Crystal; System; Theory; Remark; Maximum cross-section σ_max of the 1st of 3 O K-edge absorption peaks [Mb]; Maximum cross-section σ_max of O K-edge absorption peak 2 of 3 [Mb]; O K-edge XAS peak height (absolute cross section, 3rd of 3 peaks) [Mb]
amorphous In-Ga oxide (In:Ga = 2:1); "O atom (of a hydroxyl; neighbours Ga at 1.89 Å (which has 4 O), In at 2.33 Å (6 O), In at 2.35 Å (6 O); H at 1.003 Å; 1.0 Å from the defect) at interstitial H (charge +1; as a hydroxyl; nearest metals Ga at 2.3 Å, In at 2.4 Å, Ga at 2.6 Å, In at 3.0 Å and In at 3.4 Å), 1 eV broadening, energy scale calibrated to ZnO's measured peak"; r²SCAN with half a core hole; "not checked against measurements; a learned potential made the glass"; 0.80; 1.05; 1.09